formula & symmetry & functional & result & expt. \\
\hline
Ge$_{2}$ON$_{2}$ & No. 36 & r2SCAN+rVV10 & density 4.62 g/cm³; energy above competing phases 28 meV/atom; cohesive energy 4.81 eV/atom & - \\
YThB4C2 & Pmm2 & PBEsol & density 6.98 g/cm³; states at Fermi level 0.28 per eV per atom & - \\
CsSb(SO$_{4}$)$_{2}$ & No. 1 & r2SCAN+rVV10 & density 3.73 g/cm³; energy above competing phases 40 meV/atom; cohesive energy 4.35 eV/atom & - \\
Nb$_{2}$Pd & No. 139 & r2SCAN & density 9.39 g/cm³; energy above competing phases 234 meV/atom; cohesive energy 5.67 eV/atom; states at Fermi level 1.36 per eV per atom & - \\
CHPO & No. 31 & r2SCAN & density 2.70 g/cm³; energy above competing phases 142 meV/atom; cohesive energy 4.73 eV/atom & - \\
BrCl & P4122 & r2SCAN+D4 & density 3.11 g/cm³; energy above competing phases 18 meV/atom & - \\
LiTh$_{2}$N$_{3}$ & No. 71 & r2SCAN+rVV10 & density 8.59 g/cm³; cohesive energy 6.40 eV/atom & - \\
IrPS & No. 31 & r2SCAN & density 9.04 g/cm³; energy above competing phases 46 meV/atom; cohesive energy 5.32 eV/atom & IrPS (pyrite type): density 9.4 g/cm³ (298 K, X-ray density) \\